Computed values

Task: estimate the r²SCAN-D4/SMD//B3LYP-D4 result for the B-O bond-breaking reaction in wet etching of borosilicate glass (modeled as a BF$_{2}$-OSi(OH)$_{3}$ cluster) by aqueous OH⁻ (explicit solvation by 3 further H2O, 1 mol dm⁻³ etchant, by an associative mechanism) (remark: this method missed its lab check; rough, as its top isn't a saddle).
Answer: free energy of activation ΔG$_{act}$ (25 °C, max. rise from reactants or any prior minimum) 88.7 kJ mol⁻¹ and log10(k$_{Eyring}$/s⁻¹) per bond at 25 °C with 1 mol/L etchant -2.7

Q: What does DLPNO-CCSD(T)/CBS//B3LYP-D4 plus ωB97M-V/SMD solvation give for the aqueous cleavage of the Si-Si bond of Si(SiH3)2(OH)-SiH3 (a cluster model of silicon) by water (2 further explicit waters, in pure water, an alternative to the lowest path found, associative path) (remark: this method missed its lab check)?
A: The free energy of activation ΔG$_{act}$ (25 °C, max. rise from reactants or any prior minimum) is 136.3 kJ mol⁻¹.

Q: What does LC-ωPBE-D3(BJ)/SMD//B3LYP-D4 give for the oxidative attack of ClO⁻ on the Si–Si bond of the SiH(SiH$_{3}$)$_{2}$–SiH$_{3}$ cluster model of Si in water (microsolvated by 3 additional waters, 1 mol/L etchant, concerted oxidation) (remark: this method missed its lab check)?
A: The free energy of activation ΔG$_{act}$ (25 °C, max. rise from reactants or any prior minimum) is 77.2 kJ mol⁻¹ and the log10(k$_{Eyring}$/s⁻¹) per bond at 25 °C with 1 mol/L etchant is -0.7.

Q: What does ωB97M-V/SMD//B3LYP-D4 give for the Ge–Si oxidation reaction between HO$_{2}$⁻ and the Ge(SiH$_{3}$)(OH)$_{2}$–SiH$_{3}$ molecular cluster model of SiGe in aqueous solution (stepwise oxidation mechanism, 3 additional explicit waters, etchant concentration 1 mol/L) (remark: this method missed its lab check; another path, with a much lower barrier, may be taken instead; ωB97M-V's barriers for Ge and SiGe are far above those from measured etch rates)?
A: The free energy of activation ΔG$_{act}$ (25 °C, max. rise from reactants or any prior minimum) is 40.0 kJ mol⁻¹, the log10(k$_{Eyring}$/s⁻¹) per bond at 25 °C with 1 mol/L etchant is 5.8 and the base-10 logarithm of the second-order rate constant per bond in L/(mol·s) from the Eyring equation at 25 °C and infinite dilution is 8.6.

Task: estimate the ωB97M-V/SMD//B3LYP-D4 result for the aqueous cleavage of the Hf-O bond of Hf(OH)3-OAl(OH)2(H2O) (a cluster model of doped or mixed HfO2) by H3PO4 (3 additional explicit water molecules, 1 M etchant, alternative to the lowest pathway found, incoming group binds to the metal first) (remark: this method missed its lab check; the metal has fewer neighbors than in many solids, so may react far more easily than its film; the metal may hold too few waters; ωB97M-V's barriers on metals are below measured ones; forms with a further bridge, which can be much lower, were left out).
Answer: free energy of activation ΔG$_{act}$ (25 °C, max. rise from reactants or any prior minimum) 66.2 kJ mol⁻¹

Task: estimate the PBE0-D3(BJ)/SMD//B3LYP-D4 result for the aqueous oxidation of the Si-Si bond of SiH(GeH3)2-SiH3 (a cluster model of SiGe) by H2O2 (3 further explicit waters, etchant at 1 mol/L, one-step oxidation) (remark: this method missed its lab check).
Answer: free energy of activation ΔG$_{act}$ (25 °C, max. rise from reactants or any prior minimum) 119.8 kJ mol⁻¹ and log10(k$_{Eyring}$/s⁻¹) per bond at 25 °C with 1 mol/L etchant -8.2

Q: What does ωB97M-V/SMD//B3LYP-D4 give for the aqueous cleavage of the Si-N bond of Si(NHSiH3)(OH)2-NHSiH3 (a cluster model of silicon nitride) by HF2⁻ (3 further explicit waters, etchant at 1 mol/L, associative path) (remark: this method missed its lab check; ωB97M-V's Si-N barriers are far below those from measured etch rates)?
A: The free energy of activation ΔG$_{act}$ (25 °C, max. rise from reactants or any prior minimum) is 54.4 kJ mol⁻¹, the log10(k$_{Eyring}$/s⁻¹) per bond at 25 °C with 1 mol/L etchant is 3.3 and the base-10 logarithm of the second-order rate constant per bond in L/(mol·s) from the Eyring equation at 25 °C and infinite dilution is 3.3.

Task: estimate the ωB97M-V/SMD//B3LYP-D4 result for the aqueous oxidation of the Si-Si bond of Si(SiH3)2(OH)-SiH3 (a cluster model of silicon) by HO2⁻ (1 further explicit water, etchant at 1 mol/L, an alternative to the lowest path found, multistep oxidation) (remark: this method missed its lab check; the vibrations don't confirm a saddle; with so few waters the separated reactants lie too high, so the etchant seems too reactive).
Answer: free energy of activation ΔG$_{act}$ (25 °C, max. rise from reactants or any prior minimum) 37.3 kJ mol⁻¹

Task: estimate the r²SCAN-D4/SMD//B3LYP-D4 result for HF-induced splitting of GeH$_{3}$-SnH$_{3}$ (GeSn model cluster) at its Ge–Sn bond under aqueous conditions (direct mechanism with no adduct intermediate, 3 additional explicit waters, etchant concentration 1 mol/L) (remark: this method missed its lab check).
Answer: free energy of activation ΔG$_{act}$ (25 °C, max. rise from reactants or any prior minimum) 132.8 kJ mol⁻¹ and log10(k$_{Eyring}$/s⁻¹) per bond at 25 °C with 1 mol/L etchant -10.5

Q: What does PBE0-D3(BJ)/SMD//B3LYP-D4 give for the aqueous cleavage of the Si-O bond of Si(OSi(OH)3)(OH)2-OSi(OH)3 (a cluster model of SiO2) by HF2⁻ (microsolvated by 3 extra waters, 1 mol/L etchant, associative route, not the most favorable path found) (remark: this method missed its lab check)?
A: The free energy of activation ΔG$_{act}$ (25 °C, max. rise from reactants or any prior minimum) is 49.9 kJ mol⁻¹.

Q: What does LC-ωPBE-D3(BJ)/SMD//B3LYP-D4 give for the H$_{2}$O$_{2}$-induced oxidation in water of the Ge–Te linkage in a GeH$_{2}$(OH)–TeGeH$_{3}$ cluster representing GeTe (extra explicit H2O: 3, etchant: 1 mol/L, path: alternative to lowest found, mechanism: multistep oxidation) (remark: this method missed its lab check)?
A: The free energy of activation ΔG$_{act}$ (25 °C, max. rise from reactants or any prior minimum) is 145.2 kJ mol⁻¹.

Q: What does ωB97M-V/SMD//B3LYP-D4 give for the aqueous cleavage of the Si-O bond of SiF3-OSO2OH (a cluster model of SiO2 in sulfuric acid) by HF (3 further explicit waters, etchant at 1 mol/L, associative path) (remark: this method missed its lab check)?
A: The free energy of activation ΔG$_{act}$ (25 °C, max. rise from reactants or any prior minimum) is 19.3 kJ mol⁻¹ and the log10(k$_{Eyring}$/s⁻¹) per bond at 25 °C with 1 mol/L etchant is 9.4.

Task: estimate the PBE0-D3(BJ)/SMD//B3LYP-D4 result for the splitting of Si(SiH$_{3}$)(SnH$_{3}$)(OH)-SiH$_{3}$ (a cluster standing in for SiGeSn) at its Si-Si bond by HF in water (explicit solvation by 3 further H2O, 1 mol dm⁻³ etchant, by an associative mechanism) (remark: this method missed its lab check; a structure keeps a stray imaginary mode).
Answer: free energy of activation ΔG$_{act}$ (25 °C, max. rise from reactants or any prior minimum) 98.2 kJ mol⁻¹ and log10(k$_{Eyring}$/s⁻¹) per bond at 25 °C with 1 mol/L etchant -4.4

Task: estimate the PBE0-D3(BJ)/SMD//B3LYP-D4 result for Ge-H bond breaking in GeF$_{3}$-H (etch species: HF$_{2}$⁻, solvent: water) (explicit solvation by 3 further H2O, 1 mol dm⁻³ etchant, by an associative mechanism) (remark: this method missed its lab check; ωB97M-V's barriers for Ge and SiGe are far above those from measured etch rates).
Answer: free energy of activation ΔG$_{act}$ (25 °C, max. rise from reactants or any prior minimum) 56.9 kJ mol⁻¹ and log10(k$_{Eyring}$/s⁻¹) per bond at 25 °C with 1 mol/L etchant 2.8

Q: What does ωB97M-V/C-PCM//B3LYP-D4 give for the aqueous cleavage of the Si-Cl bond of SiH3-Cl by HF2⁻ (3 further explicit waters, etchant at 1 mol/L, associative path) (remark: this method missed its lab check; rough, as its top isn't a saddle)?
A: The free energy of activation ΔG$_{act}$ (25 °C, max. rise from reactants or any prior minimum) is 28.4 kJ mol⁻¹ and the log10(k$_{Eyring}$/s⁻¹) per bond at 25 °C with 1 mol/L etchant is 7.8.

Task: estimate the r²SCAN-D4/SMD//B3LYP-D4 result for the aqueous cleavage of the Ge-Si bond of GeH(SiH3)(OH)-SiH3 (a cluster model of SiGe) by water (3 further explicit waters, in pure water, an alternative to the lowest path found, direct path with no adduct) (remark: this method missed its lab check; rough, as a constrained structure stands in for a saddle; ωB97M-V's barriers for Ge and SiGe are far above those from measured etch rates).
Answer: free energy of activation ΔG$_{act}$ (25 °C, max. rise from reactants or any prior minimum) 160.3 kJ mol⁻¹

Task: estimate the LC-ωPBE-D3(BJ)/SMD//B3LYP-D4 result for the aqueous reaction of water with the SiO$_{2}$ model cluster Si(OH)$_{3}$-OSiH$_{3}$ that breaks the Si–O bond (microsolvated by 3 additional waters, in pure water, associative channel, not the lowest located) (remark: this method missed its lab check).
Answer: free energy of activation ΔG$_{act}$ (25 °C, max. rise from reactants or any prior minimum) 84.4 kJ mol⁻¹

Q: What does ωB97M-V/C-PCM//B3LYP-D4 give for the reaction SiH$_{2}$(OH)-SiH(SiH$_{3}$)$_{2}$ + HF (Si-Si cleavage, aqueous, Si cluster model) (explicit solvation by 3 further H2O, 1 mol dm⁻³ etchant, by an associative mechanism) (remark: this method missed its lab check)?
A: The free energy of activation ΔG$_{act}$ (25 °C, max. rise from reactants or any prior minimum) is 77.1 kJ mol⁻¹ and the log10(k$_{Eyring}$/s⁻¹) per bond at 25 °C with 1 mol/L etchant is -0.7.

Task: estimate the ωB97M-V/C-PCM//B3LYP-D4 result for F⁻-induced Si–O bond scission in Si(CH$_{3}$)$_{3}$–OH (low-k SiCOH cluster model) in aqueous solution (explicit solvation by 3 further H2O, 1 mol dm⁻³ etchant, by an associative mechanism) (remark: this method missed its lab check).
Answer: free energy of activation ΔG$_{act}$ (25 °C, max. rise from reactants or any prior minimum) 94.9 kJ mol⁻¹ and log10(k$_{Eyring}$/s⁻¹) per bond at 25 °C with 1 mol/L etchant -3.8

Q: What does LC-ωPBE-D3(BJ)/SMD//B3LYP-D4 give for the aqueous cleavage of the Si-O bond of Si(CH3)2(CH2OC(O)(C(CH3)(=CH2)))-OCH3 by acid hydrolysis with H3O⁺ (explicit solvation by 3 further H2O, 1 mol dm⁻³ etchant, by an associative mechanism) (remark: this method missed its lab check)?
A: The free energy of activation ΔG$_{act}$ (25 °C, max. rise from reactants or any prior minimum) is 60.6 kJ mol⁻¹ and the log10(k$_{Eyring}$/s⁻¹) per bond at 25 °C with 1 mol/L etchant is 2.2.

Q: What does r²SCAN-D4/SMD//B3LYP-D4 give for the HF-promoted cleavage of the Si–F bond by H2O in aqueous Si(OSiH$_{3}$)(OH)$_{2}$–F (a model cluster for fluorinated SiO$_{2}$) (microsolvated by 3 extra waters, 1 mol/L etchant, associative route, not the most favorable path found) (remark: this method missed its lab check)?
A: The free energy of activation ΔG$_{act}$ (25 °C, max. rise from reactants or any prior minimum) is 73.7 kJ mol⁻¹.

Task: estimate the ωB97M-V/SMD//B3LYP-D4 result for the oxidation of the Si-Si linkage in Si(OH)$_{3}$-SiH$_{3}$ (a molecular model of silicon) in aqueous media with HOCl as the oxidant (extra explicit H2O: 3, etchant: 1 mol/L, path: alternative to lowest found, mechanism: multistep oxidation) (remark: this method missed its lab check).
Answer: free energy of activation ΔG$_{act}$ (25 °C, max. rise from reactants or any prior minimum) 79.6 kJ mol⁻¹

Task: estimate the r²SCAN-D4/SMD//B3LYP-D4 result for the reaction of OH⁻ with GeH(GeH$_{3}$)$_{2}$-H (a germanium cluster model) in water that breaks the Ge–H bond (explicit solvation by 2 further H2O, 1 mol dm⁻³ etchant, by an associative mechanism) (remark: this method missed its lab check; rough, as its top isn't a saddle; ωB97M-V's barriers for Ge and SiGe are far above those from measured etch rates).
Answer: free energy of activation ΔG$_{act}$ (25 °C, max. rise from reactants or any prior minimum) 111.3 kJ mol⁻¹ and log10(k$_{Eyring}$/s⁻¹) per bond at 25 °C with 1 mol/L etchant -6.7

Task: estimate the PBE0-D3(BJ)/SMD//B3LYP-D4 result for the aqueous cleavage of the Si-O bond of Si(OSiH3)F2-OSiH3 (a cluster model of SiO2) by HF (4 further explicit waters, etchant at 1 mol/L, associative path) (remark: this method missed its lab check).
Answer: free energy of activation ΔG$_{act}$ (25 °C, max. rise from reactants or any prior minimum) 53.1 kJ mol⁻¹ and log10(k$_{Eyring}$/s⁻¹) per bond at 25 °C with 1 mol/L etchant 3.5

Q: What does ωB97M-V/SMD//B3LYP-D4 give for the reaction of the OH⁻ anion with SiF$_{3}$–GeH$_{3}$ (model compound for SiGe) that cleaves the Si–Ge linkage in water (explicit solvation by 3 further H2O, 1 mol dm⁻³ etchant, by an associative mechanism) (remark: this method missed its lab check; ωB97M-V's barriers for Ge and SiGe are far above those from measured etch rates)?
A: The free energy of activation ΔG$_{act}$ (25 °C, max. rise from reactants or any prior minimum) is 50.4 kJ mol⁻¹ and the log10(k$_{Eyring}$/s⁻¹) per bond at 25 °C with 1 mol/L etchant is 4.0.

Task: estimate the DLPNO-CCSD(T)/CBS//B3LYP-D4 plus ωB97M-V/SMD solvation result for the splitting of the silicon–bromine bond of SiH$_{2}$(SiH$_{3}$)–Br (a cluster mimicking silicon etched with a halogen) by OH⁻ in water (direct mechanism with no adduct intermediate, 3 additional explicit waters, etchant concentration 1 mol/L) (remark: this method missed its lab check; rough, as its top isn't a saddle).
Answer: free energy of activation ΔG$_{act}$ (25 °C, max. rise from reactants or any prior minimum) 33.9 kJ mol⁻¹ and log10(k$_{Eyring}$/s⁻¹) per bond at 25 °C with 1 mol/L etchant 6.9

Task: estimate the ωB97M-V/SMD//B3LYP-D4 result for the aqueous oxidation of the Ge-Si bond of GeH-Si at a corner of a ten-atom cage cut from silicon and capped with H, as on a (111) face, with Si elsewhere (a cluster model of SiGe) by HO2⁻ (stepwise oxidation mechanism, 3 additional explicit waters, etchant concentration 1 mol/L) (remark: this method missed its lab check; ωB97M-V's barriers for Ge and SiGe are far above those from measured etch rates).
Answer: free energy of activation ΔG$_{act}$ (25 °C, max. rise from reactants or any prior minimum) 43.4 kJ mol⁻¹, log10(k$_{Eyring}$/s⁻¹) per bond at 25 °C with 1 mol/L etchant 5.2 and base-10 logarithm of the second-order rate constant per bond in L/(mol·s) from the Eyring equation at 25 °C and infinite dilution 5.2

Task: estimate the PBE0-D3(BJ)/SMD//B3LYP-D4 result for H$_{3}$O⁺-mediated Ge–O bond hydrolysis in Ge(OH)$_{3}$–OGe(OH)$_{3}$ (GeO$_{2}$ cluster model) in aqueous solution (microsolvated by 3 extra waters, 1 mol/L etchant, associative route, not the most favorable path found) (remark: this method missed its lab check; probably too high, as the hydronium must stay beside the bond).
Answer: free energy of activation ΔG$_{act}$ (25 °C, max. rise from reactants or any prior minimum) 52.3 kJ mol⁻¹

Q: What does r²SCAN-D4/SMD//B3LYP-D4 give for Si-Cl bond breaking in Si(OH)$_{3}$-Cl (etch species: HF$_{2}$⁻, solvent: water) (explicit solvation by 3 further H2O, 1 mol dm⁻³ etchant, by an associative mechanism) (remark: this method missed its lab check)?
A: The free energy of activation ΔG$_{act}$ (25 °C, max. rise from reactants or any prior minimum) is 28.0 kJ mol⁻¹ and the log10(k$_{Eyring}$/s⁻¹) per bond at 25 °C with 1 mol/L etchant is 7.9.

Q: What does PBE0-D3(BJ)/SMD//B3LYP-D4 give for the aqueous cleavage of the Sn-O bond of Sn(OH)3-OSi(OH)3 (a cluster model of a silicate of Sn) by H2O2 (keeping its O-O bond) (3 further explicit waters, etchant at 1 mol/L, a path on which the metal first binds the new group) (remark: this method missed its lab check; the metal has fewer neighbors than in many solids, so may react far more easily than its film; the metal may hold too few waters; ωB97M-V's barriers on metals are below measured ones; forms with a further bridge, which can be much lower, were left out)?
A: The free energy of activation ΔG$_{act}$ (25 °C, max. rise from reactants or any prior minimum) is 47.5 kJ mol⁻¹ and the log10(k$_{Eyring}$/s⁻¹) per bond at 25 °C with 1 mol/L etchant is 4.5.

Task: estimate the r²SCAN-D4/SMD//B3LYP-D4 result for the aqueous oxidation of the Si-Si bond of SiH3-SiH3 (a cluster model of silicon) by H2O2 with NH3 (3 extra waters included explicitly, relative to the preassociated etchant at 1 M, multistep oxidation path) (remark: this method missed its lab check).
Answer: free energy of activation ΔG$_{act}$ (25 °C, max. rise from reactants or any prior minimum) 54.3 kJ mol⁻¹ and log10 of the pseudo-first-order Eyring rate constant per bond in s⁻¹ at 25 °C and 1 mol/L preassociated etchant 3.3

Task: estimate the ωB97M-V/C-PCM//B3LYP-D4 result for the aqueous cleavage of the Ge-S bond of GeH2(OH)-SGeH3 (a cluster model of GeS2) by H3PO4 (3 further explicit waters, etchant at 1 mol/L, direct path with no adduct) (remark: this method missed its lab check).
Answer: free energy of activation ΔG$_{act}$ (25 °C, max. rise from reactants or any prior minimum) 82.5 kJ mol⁻¹ and log10(k$_{Eyring}$/s⁻¹) per bond at 25 °C with 1 mol/L etchant -1.7